Calculated properties

r²SCAN+rVV10 gives the 8-formula-unit BaTiO<sub>3</sub> perovskite supercell with 1 Ca substituted for Ba and 1 Hf for Ti (1 SQS cell, unstressed, sp. gr. R3m, a<sub>pc</sub> ≤ b<sub>pc</sub> ≤ c<sub>pc</sub>) (remark: not checked against measurements) a lattice constant a of 4.012 Å, a lattice constant b of 4.012 Å, a lattice constant c of 4.012 Å, a volume per formula unit of 64.56 Å³, a mean bond angle at the anions that join octahedra of 172.6 degrees and a largest deviation of a cell angle from 90° of 0.2 degrees.

GGA-PBEsol predicts that randomly distributed substitutional W on Rh sites in cubic elemental rhodium (Rh) [Fm-3m] (5.8 defects per 100 lattice sites) has a root-mean-square displacement of the atoms from their lattice sites of 0.03 Å and a largest principal strain against the perfect crystal at equal volume (in any cell, uncertain by up to 2 points) of 0.1 %.

harmonic transition-state theory on RPBE//rev-vdW-DF2 gives SiH<sub>2</sub>I<sub>2</sub>* dissociation to SiHI<sub>2</sub>* + H* on the (10-12) face of Si-terminated NbSi<sub>2</sub> carrying 3.9 N(CH<sub>3</sub>)<sub>2</sub> per nm² (cell cross-section 1.53 nm^2) (remark: an adsorbed state may be short-lived; it may split as it lands; the surface itself rearranges; the layer rearranges into a higher form than its reference, and a lower one may exist; only an estimate, as no saddle converged; the reactant is unbound in this method, so this means little) a log10 of the forward rate constant in s⁻¹ (200 °C) of -7.5, a log10 of the forward rate constant in s⁻¹ (300 °C) of -4.1 and a log10 of the forward rate constant in s⁻¹ (400 °C) of -1.7.

GGA-PBEsol gives H solute at the Σ5(210)[001] STGB in fcc Al (one segregated atom for every 0.89 nm² of boundary) (remark: only its sign in r2SCAN was checked against measurements) a Rice-Wang change in the work of separation per solute atom (negative if embrittling) (solute at its most stable site on either fracture surface) of -0.34 eV.

RPBE predicts that diffusion of the Si vacancy along the Σ9 (221)[1-10] symmetric tilt grain boundary in fluorite CoSi2 (remark: not checked against measurements) has a segregation energy from the same defect in bulk CoSi2 (negative if bound) of -1.23 eV.

transition-state theory on PBEsol predicts that an isolated Mo adatom on one Ru layer pseudomorphic with Pt(111) (remark: not checked against measurements; the added element's arrangement is assumed) has a rate per path of hopping in the easiest direction (25 °C) of 400000 s⁻¹, a rate per path of hopping in the easiest direction (100 °C) of 9.2e+06 s⁻¹, a rate per path of hopping in the easiest direction (250 °C) of 3.3e+08 s⁻¹ and a rate per path of hopping in the easiest direction (400 °C) of 2.4e+09 s⁻¹.

r²SCAN predicts that an O atom (bonded to 4 Ga; to 3 Ga without the defect; 3.19 Å from the defect) at an O vacancy holding one H (charge -1; as H on metal; the missing O was bonded to 2 Ga; nearest metals Ga at 1.4 Å, Ga at 1.7 Å, Ga at 2.6 Å, In at 2.9 Å and In at 3.5 Å) in amorphous In-Ga oxide (In:Ga = 1:2) (remark: not checked against measurements; a learned potential made the glass; metals trap two of the electrons, and in HSE06 such forms are almost never as stable as charge +1; without the cell's charged background, about 0.2 eV higher per unit of positive charge; with the core hole its sign may differ) has an initial-state O 1s binding-energy shift (relative to its element's mean in the defect-free film) of -0.09 eV and an initial-state O 1s binding-energy shift (relative to the same atom without the defect) of -0.24 eV.

r²SCAN+rVV10//rev-vdW-DF2 gives the elementary step N<sub>2</sub>H<sub>4</sub>* → NH<sub>2</sub>NH* + H* on CH<sub>2</sub>CHCH<sub>2</sub>-covered Mo(321) with 2.7 preadsorbed CH<sub>2</sub>CHCH<sub>2</sub> per nm² (cell cross-section 1.11 nm^2) (remark: the same calculation in rev-vdW-DF2 missed its lab check on clean surfaces' barriers) a reverse activation barrier from the separately adsorbed products of 1.52 eV and an energy of the transition state less that on the clean surface, both relative to the gas of 0.41 eV.